First-principles data

Crystal	Space group	Case	expt.	Method	Remark	Result
cubic BAs	F-43m, no. 216	-	thermal conductivity 1300 W/(m K) (zincblende, single crystal, 298 K)	PET-OMAD-S+D3(BJ) (machine-learned potential)	-	mean lattice thermal conductivity at 300 K 638.8 W/(m K); mean lattice thermal conductivity at 300 K with a single isotope of each element 683.0 W/(m K)
CdZnS2 (cadmium zinc sulfide)	P63mc, no. 186	-	-	r²SCAN	-	mean lattice thermal conductivity at 300 K 9.315 W/(m K); lattice thermal conductivity across the c axis at 300 K 9.766 W/(m K); lattice thermal conductivity along the c axis at 300 K 8.412 W/(m K); mean lattice thermal conductivity at 300 K with a single isotope of each element 9.784 W/(m K)
GaAl2P3	Pmn21	-	-	PET-OMat-S (machine-learned potential)	-	mean lattice thermal conductivity at 300 K 33.78 W/(m K); mean lattice thermal conductivity at 300 K with a single isotope of each element 34.39 W/(m K)
BaCd2O3 (barium cadmium oxide)	P-3m1, no. 164	-	-	r²SCAN	doubtful: two programs disagree under PBEsol	mean lattice thermal conductivity at 300 K 2.875 W/(m K); lattice thermal conductivity across the c axis at 300 K 2.684 W/(m K); mean lattice thermal conductivity at 300 K with a single isotope of each element 2.887 W/(m K)
Ga3BN3P	P3m1, no. 156	-	-	PET-OMAD-S (machine-learned potential)	-	mean lattice thermal conductivity at 300 K 115.0 W/(m K); lattice thermal conductivity across the c axis at 300 K 131.0 W/(m K); lattice thermal conductivity along the c axis at 300 K 82.82 W/(m K); mean lattice thermal conductivity at 300 K with a single isotope of each element 126.4 W/(m K)
SrCd3C4N8	R-3m	-	-	PET-OMAD-S (machine-learned potential)	-	mean lattice thermal conductivity at 300 K 2.723 W/(m K); lattice thermal conductivity across the c axis at 300 K 2.582 W/(m K); lattice thermal conductivity along the c axis at 300 K 3.004 W/(m K); mean lattice thermal conductivity at 300 K with a single isotope of each element 2.730 W/(m K)
HfSnO4 (hafnium tin oxide)	P2/c, no. 13	-	-	PET-OMat-S (machine-learned potential)	-	mean lattice thermal conductivity at 300 K 14.03 W/(m K); mean lattice thermal conductivity at 300 K with a single isotope of each element 14.15 W/(m K)
InAl2N3 (indium aluminum nitride)	Imm2, no. 44	+1.2% biaxial strain parallel to (001)	-	PET-MAD-S 1.6 (machine-learned potential)	-	mean lattice thermal conductivity at 300 K 73.87 W/(m K); mean lattice thermal conductivity at 300 K with a single isotope of each element 74.21 W/(m K)
Mg2GeO4	P-3m1	-	-	PET-OMat-S+D3(BJ) (machine-learned potential)	-	mean lattice thermal conductivity at 300 K 6.832 W/(m K); lattice thermal conductivity across the c axis at 300 K 5.041 W/(m K); lattice thermal conductivity along the c axis at 300 K 10.41 W/(m K); mean lattice thermal conductivity at 300 K with a single isotope of each element 6.986 W/(m K)
ScCdAlO4 (scandium cadmium aluminum oxide)	R3m, no. 160	-	-	PBEsol	doubtful	mean lattice thermal conductivity at 300 K 7.262 W/(m K); lattice thermal conductivity across the c axis at 300 K 9.069 W/(m K); mean lattice thermal conductivity at 300 K with a single isotope of each element 7.330 W/(m K)
LuSc2Ga2N5 (lutetium scandium gallium nitride)	R-3m, no. 166	-	-	PBEsol	doubtful	mean lattice thermal conductivity at 300 K 5.209 W/(m K); lattice thermal conductivity along the c axis at 300 K 2.914 W/(m K); mean lattice thermal conductivity at 300 K with a single isotope of each element 5.229 W/(m K)
greenockite (CdS)	-	under uniaxial strain of +2% in the [11-20] direction	unstrained CdS (greenockite, P63mc): thermal conductivity 14 W/(m K) (in the basal plane), thermal conductivity 16 W/(m K) (along c); unstrained CdS (hexagonal, P63mc): thermal conductivity 15.9 W/(m K) (single crystal, 298 K)	PET-OMAD-S (machine-learned potential)	-	mean lattice thermal conductivity at 300 K 14.95 W/(m K); lattice thermal conductivity across the c axis at 300 K 14.39 W/(m K); lattice thermal conductivity along the c axis at 300 K 16.06 W/(m K); mean lattice thermal conductivity at 300 K with a single isotope of each element 15.71 W/(m K)